Computed values

[MGGAC] orthorhombic In₃Ga₃S₈ (Imm2), neutral V(S) (site 2 of 4), 28 atoms per supercell: average DOS within approximately ±0.4 eV of the Fermi level = 0.179 states/eV per atom
[DFT (PBEsol)] hexagonal AuAg₅ (P6̄2m), (101̄0) surface, 12.9-Å-thick slab: work function φ = 4.35 eV
[HISS+SOC] Ba3AuAg3, (100) film, about 11 Å thick (on the ordered crystal's own axes), with Cd for the outermost Ag (remark: doubtful: this k-mesh is coarse for a metal): work function φ = 2.52 eV
[r2SCAN+D3(BJ)] Sc2V2O7 (C2/m), (010) surface, 13.3 Å film: ionization potential = 3.54 eV
[r2SCAN meta-GGA] rhombohedral Ti₂Ru₄PtAl₃ (R3m), (112̄0) surface, 8.5-Å-thick slab: avg. NN distance rNN = 2.544 Å, slab thickness d between the centres of the outermost atoms = 6.623 Å, shortest interatomic distance = 2.491 Å
[DFT (PBEsol)] Na3Ba3As2Bi (P-62m): elastic stiffness c13 = 19.22 GPa, elastic stiffness c33 = 66.20 GPa, elastic stiffness c44 = 25.32 GPa, Poisson's ratio from the Hill-averaged bulk and shear moduli = 0.214, longitudinal sound velocity vl (polycrystalline) = 3.466 km/s, polycrystalline transverse sound velocity = 2.090 km/s
[HSE06 hybrid DFT] monoclinic BaCuSi₂P₃ (P2₁/m), Al(Si), 1 out of 8: substitutional energy = 0.28 eV
[DFT (PBEsol)] orthorhombic Au₂Sn₂Sb (Cmc2₁): mean atomic volume = 26.3 Å³ per atom
[SOGGA] rhombohedral Mo₃Co₃Al₂ (R32), (101̄0) surface, 8.0-Å-thick slab: average DOS within approximately ±0.2 eV of the Fermi level = 1.100 states/eV per atom
[HSE06 hybrid DFT] orthorhombic HfGe₂ (Cmcm), (100) surface, 5.7-Å-thick slab (remark: doubtful: the cell's symmetry or starting geometry may have kept it from a lower structure): work function φ = 4.49 eV
[DFT-LDA] ZrSiTe (P4/nmm), sheet, 2 layers (remark: doubtful): work function φ = 4.92 eV
[TASK] cubic ZrAl₃, (111) surface, 9.4-Å-thick slab: work function φ = 4.21 eV; vs measured: ZrAl3 (phase not stated): work function = 3.31 eV (1400 K, approximate)
[r2SCAN meta-GGA] Pd12CuIn3 (P4/mmm): average DOS within approximately ±0.4 eV of the Fermi level = 0.747 states/eV per atom
[rVV10] monoclinic NbTeBr₃ (P2/c), neutral V(Br) (site 1 of 3), pure-element reservoirs, 40-atom supercell: formation energy = 2.67 eV
[HSE06 hybrid DFT] TaNi2Al5 (I4/mmm), (100) surface, 7.9 Å film: computed band gap = 0.00 eV
[r2SCAN+rVV10] orthorhombic Au₇ZnIn₂Sb₂ (Fmmm), Pt(Au) (6-fold site), 1 out of 14: average DOS within approximately ±0.4 eV of the Fermi level = 0.331 states/eV per atom
[DFT-LDA] hexagonal LaAg₃Zn₂ (P6/mmm), neutral V(La), pure-element reservoirs, 36-atom supercell (remark: doubtful: it includes the strain energy of another functional's geometry): formation energy = 3.01 eV
[r2SCAN+D4] GaAl4N5 (I4/m), (110) surface, 18.3 Å film: ionization potential = 5.30 eV
[r2SCAN meta-GGA] ZrTi2Nb2N5 (I4mm), (110) surface, 8.7 Å film: avg. NN distance rNN = 2.104 Å, slab thickness d between the centres of the outermost atoms = 7.135 Å, shortest interatomic distance = 1.955 Å
[optPBE-vdW] monoclinic BaPdSeS (P2₁/m): enthalpy of formation = -1.30 eV/atom
[EAM (force field)] rhombohedral MgNi₂Cu₃ (R3̄m) (remark: doubtful: it relaxed to a cell whose proportions differ from the given one's by over 8%): elastic stiffness c44 = 27.37 GPa, Poisson's ratio from the Hill-averaged bulk and shear moduli = 0.398, longitudinal sound velocity vl (polycrystalline) = 4.826 km/s, polycrystalline transverse sound velocity = 1.991 km/s, Debye temperature from elastic wave velocities = 279.4 K
[MACE-MPA-0 (machine-learned potential)] monoclinic FeRu₂Ir₈ (Cm) (remark: not the ground state): Voigt–Reuss–Hill shear modulus = 220.4 GPa, Hill-averaged Young's modulus = 554.2 GPa, highest phonon frequency at q = 0 for the cell used in the calculation = 200.3 cm-1, ΔH_mix relative to Fe₃Ir₈ (C2/m) and Ru₃Ir₈ (C2/m) = 1.741 meV atom⁻¹, Poisson's ratio from the Hill-averaged bulk and shear moduli = 0.257, longitudinal sound velocity vl (polycrystalline) = 5.938 km/s
[HSE12s] monoclinic Y₃CoTe (P2₁/m): average DOS within approximately ±0.4 eV of the Fermi level = 0.574 states/eV per atom
[HSE06 hybrid DFT] monoclinic BaNi₃P₂ (C2/m), (100) surface, 13.2-Å-thick slab: computed band gap = 0.00 eV
[r2SCAN+SOC] monoclinic Zr₂Nb₂WC₅ (Cm), Ti(Zr) (site 2 of 2), 1 out of 6: average DOS within approximately ±0.4 eV of the Fermi level = 0.305 states/eV per atom
[HISS] trigonal Ga₆NP₅ (P3m1), neutral V(P) (site 5 of 5), 48 atoms per supercell: largest on-site spin moment = 0.082 μB
[r2SCAN meta-GGA] In3Te4 (R-3m): average DOS within approximately ±0.4 eV of the Fermi level = 0.222 states/eV per atom
[SevenNet-l3i5 (machine-learned potential)] Sc8Ir2Cu3AuIn2 (Pm): bulk elastic modulus = 87 GPa
[TM] CaPd4Au8 (C2/m): average DOS within approximately ±0.4 eV of the Fermi level = 0.402 states/eV per atom
[r2SCAN meta-GGA] orthorhombic Ba₂MgBi₂ (Cmc2₁), As(Bi) (8-fold site), 1 out of 12: computed maximum gap around the Fermi energy = 0.905 eV, computed energy separation between the highest filled and lowest empty states = 0.905 eV
[DFT (PBEsol)] monoclinic Ga₂SeTe₂ (Cm): average DOS within approximately ±0.4 eV of the Fermi level = 0.121 states/eV per atom
[r2SCAN+rVV10] VCo3 (R-3m), (0001) surface, 13.9 Å film (remark: doubtful): average DOS within approximately ±0.2 eV of the Fermi level = 0.628 states/eV per atom, electron spin polarization in an energy window around EF = -75.12 %, largest on-site spin moment = 1.745 μB